First-principles data

We ran DFT (r2SCAN) on orthorhombic UNi2Zn3 intermetallic in Imm2, no. 44 and found that its atomic volume is 15.0 Å³ per atom. When tetragonal Mn5GeB2 in I4/mcm, no. 140 is calculated with revTPSS, the density ρ is 7.59 g/cc and the density of states at the Fermi level is 0.77 per eV per atom. We ran DFT (r2SCAN) on monoclinic magnesium aluminum fluoride MgAlF5 in C2/c, no. 15 and found that its enthalpy of formation is -3.81 eV/atom. We ran DFT (r2SCAN) on MAX-phase Ta2GaC and found that its atomic volume is 14.2 Å³ per atom.